DFT results

crystal  space group  system  theory  E$_{form}$ [eV]
W$_2$TaN$_3$  P-6m2  neutral nitrogen vacancy defect (VN) (next to 3 Ta and 3 W), 24-atom host supercell, chemical potentials taken from the elemental phases  DFT (PBE)  1.36